Simulation summary

With r²SCAN+rVV10, we obtain for rhombohedral Ag$_2$HgSnBr$_6$ (R3) a Hg–Br nearest-neighbor distance of 2.76 Å, an Ag–Br nearest-neighbor distance of 2.80 Å and a Sn–Br nearest-neighbor distance of 2.90 Å.

With r²SCAN+rVV10, we obtain for rhombohedral In$_4$Br$_7$ (R$\bar{3}$m) an In–Br nearest-neighbor distance of 2.50 Å.

With r²SCAN, we obtain for Cr2S3 (R-3c) a Cr–S nearest-neighbor distance of 2.39 Å.

Calculations on LaRh2Zn3 (P6/mmm) with r²SCAN yield a Rh–Zn nearest-neighbor distance of 2.59 Å and a La–Rh nearest-neighbor distance of 3.13 Å.

With r²SCAN, we obtain for tetragonal Ca$_2$Zn$_3$Ga$_4$Ge (P$\bar{4}$m2) a Zn–Ga nearest-neighbor distance of 2.44 Å, a Ga–Ge nearest-neighbor distance of 2.60 Å and a Ca–Zn nearest-neighbor distance of 3.17 Å.

Calculations on tetragonal Ag$_2$HgCl$_4$ (I$\bar{4}$2m) with r²SCAN+rVV10 yield a Hg–Cl nearest-neighbor distance of 2.52 Å and an Ag–Cl nearest-neighbor distance of 2.57 Å.

Calculations on orthorhombic Ti$_5$Ta$_5$Ge$_6$ (Amm2) with r²SCAN yield a shortest Ti–Ti bond length of 2.56 Å, a Ta–Ge nearest-neighbor distance of 2.62 Å and a Ti–Ge nearest-neighbor distance of 2.62 Å.

Calculations on rhombohedral LiY$_4$ZnAl$_2$ (R$\bar{3}$m) with r²SCAN yield an Y–Zn nearest-neighbor distance of 3.06 Å, an Y–Al nearest-neighbor distance of 3.08 Å and a Li–Y nearest-neighbor distance of 3.17 Å.

Calculations on monoclinic Mg$_2$Cr$_2$O$_7$ (C2/m) with r²SCAN+U yield a Cr–O nearest-neighbor distance of 1.69 Å and a Mg–O nearest-neighbor distance of 2.04 Å.

With r²SCAN+rVV10, we obtain for monoclinic Ag$_2$HgCl$_6$ (P2$_1$/c) an Ag–Cl nearest-neighbor distance of 2.45 Å and a Hg–Cl nearest-neighbor distance of 2.57 Å.

Calculations on rhombohedral Sc$_4$Pt$_2$Zn (R$\bar{3}$m) with r²SCAN yield a Sc–Pt nearest-neighbor distance of 2.77 Å and a Sc–Zn nearest-neighbor distance of 2.86 Å.

With r²SCAN, we obtain for monoclinic Hf$_3$NiPd$_3$As$_4$ (Pm) a Ni–As nearest-neighbor distance of 2.36 Å, a Pd–As nearest-neighbor distance of 2.48 Å and a Hf–As nearest-neighbor distance of 2.66 Å.

Calculations on tetragonal GdIrBN (P4/nmm) with r²SCAN yield a B–N nearest-neighbor distance of 1.50 Å, an Ir–B nearest-neighbor distance of 2.20 Å and a Gd–N nearest-neighbor distance of 2.32 Å.

With r²SCAN, we obtain for rhombohedral FeRh$_2$Pd (R$\bar{3}$m) a Fe–Rh nearest-neighbor distance of 2.55 Å and a shortest Pd–Pd bond length of 2.72 Å.

With r²SCAN+U, we obtain for orthorhombic RbUMoO$_6$ (Imma) a Mo–O nearest-neighbor distance of 1.90 Å, a U–O nearest-neighbor distance of 2.06 Å and a Rb–O nearest-neighbor distance of 3.24 Å.

With r²SCAN, we obtain for Y6NSe3S2 (C2/m) an Y–N nearest-neighbor distance of 2.49 Å, an Y–S nearest-neighbor distance of 2.71 Å and an Y–Se nearest-neighbor distance of 2.88 Å.

Calculations on tetragonal Zr$_2$SnSb$_3$ (P$\bar{4}$m2) with r²SCAN yield a Sn–Sb nearest-neighbor distance of 2.88 Å and a Zr–Sb nearest-neighbor distance of 3.06 Å.

With r²SCAN+rVV10, we obtain for monoclinic KNaHgSe$_2$ (P2/c) a Hg–Se nearest-neighbor distance of 2.44 Å, a Na–Se nearest-neighbor distance of 2.90 Å and a K–Se nearest-neighbor distance of 3.34 Å.

Calculations on monoclinic Hg$_2$W$_2$O$_7$ (P2/c) with r²SCAN yield a W–O nearest-neighbor distance of 1.73 Å and a Hg–O nearest-neighbor distance of 2.12 Å.

With r²SCAN, we obtain for monoclinic Fe$_5$Co$_2$ (C2/m) a Fe–Co nearest-neighbor distance of 2.44 Å.

Calculations on CdGa2Br2Cl2 (C2/m) with r²SCAN+rVV10 yield a Cd–Cl nearest-neighbor distance of 2.66 Å, a Cd–Br nearest-neighbor distance of 2.76 Å and a Ga–Cl nearest-neighbor distance of 2.77 Å.

With r²SCAN, we obtain for LiLa4AgO8 (Cmmm) an Ag–O nearest-neighbor distance of 2.01 Å, a Li–O nearest-neighbor distance of 2.06 Å and a La–O nearest-neighbor distance of 2.39 Å.

Calculations on orthorhombic Rb$_2$CoFeSe$_4$ (Fddd) with r²SCAN+rVV10 yield a Co–Se nearest-neighbor distance of 2.33 Å, a Fe–Se nearest-neighbor distance of 2.34 Å and a Rb–Se nearest-neighbor distance of 3.51 Å.

With r²SCAN, we obtain for orthorhombic MgIn$_2$ (Cmcm) a Mg–In nearest-neighbor distance of 3.15 Å.